Calculated properties

| crystal | space group | system | functional | D(E) averaged from about 0.2 eV below to about 0.2 eV above E_F [states/eV per atom] |
|---|---|---|---|---|
| Hf₃Ni₃Ge₂Si | No. 189 | on the lattice of Hf3Ti3Ge2Si | GGA-PBEsol | 0.435 |
| LaCoIr | No. 74 | - | BLYP | 1.211 |
| ScNiNS | P4/mmm | - | r2SCAN+SOC | 0.368 |
| V4W4Sn | Imm2 | at 8 GPa | SCAN+rVV10 | 0.887 |